DFT results

C$_6$H$_8$N$_2$O$_2$ (No. 14), 4 GPa by HSE06+D3(BJ) → calculated minimum vertical band gap 3.175 eV, hole effective mass m$_h$* harmonically averaged over directions 1.896 m₀
La3YIn4 (P4/mmm) by HSE → calculated E$_{gap}$ 0.00 eV
ScCo2 (Fd-3m) by HISS → net magnetization 0.67 μB/atom
Ti$_2$Rh$_2$CoCuAl$_2$ (No. 115) by HSE → net magnetization 0.15 μB/atom
CrTaF6 (I4/mmm) by GGA-PBEsol → maximum site-projected spin moment 4.005 μ_B
intermetallic Pt$_2$NiZn (No. 139), ferromagnetic by r²SCAN → unit-cell edge length a 3.927 Å, unit-cell edge length c 7.089 Å, mass density 15.62 g/cm3, average nearest-neighbor distance 2.645 Å
ordered TiSe$_{1.5}$Te$_{0.5}$ (No. 187) by rev-vdW-DF2 → average volume per atom 23.1 A^3/atom
V$_4$WC$_4$N (No. 166) by r²SCAN → E$_f$ -0.55 eV/atom
ordered Mo$_{0.5}$W$_{0.5}$O$_3$ (No. 99), under uniaxial strain of -2.4% in the [110] direction by r²SCAN (remark: doubtful: two programs disagree under PBEsol) → hole effective mass m$_h$* harmonically averaged over directions 2.481 m₀, strain energy 11.88 meV per atom
tricalcium tungstate (No. 225), 3 GPa by r²SCAN → unit-cell edge length a 8.140 Å, mass density 4.927 g/cm3, average nearest-neighbor distance 2.124 Å
intermetallic La$_2$Pt (No. 62) by mBEEF → average DOS within approximately ±0.4 eV of the Fermi level 0.937 states/eV per atom
Cd5Hg3S8 (P3m1) by PET-OMat-S+D3(BJ) (machine-learned potential) → average volume per atom 25.5 A^3/atom
Li2HgSnS2Se2 (Fmm2) by r²SCAN → incompressibility 37 GPa
intermetallic Pd$_4$Au$_5$ (No. 139) by WC → average DOS within approximately ±0.2 eV of the Fermi level 0.514 states/eV per atom
TaCo4Cu (F-43m), +3% biaxial strain in the (001) plane by GGA-PBEsol → average DOS within approximately ±0.2 eV of the Fermi level 1.359 states/eV per atom, near-E$_F$ spin polarization -54.41 %, maximum site-projected spin moment 0.805 μ_B, MCA energy (positive for easy-axis anisotropy) 0.057 meV per atom, magnetocrystalline anisotropy energy density (positive for an easy axis) 0.775 MJ/m³, μ$_{orb}$ of the most magnetic element 0.065 μ_B
Cr4PtPd2Ni3 (P4mm) by GGA-PBEsol (remark: not the ground state) → incompressibility 254 GPa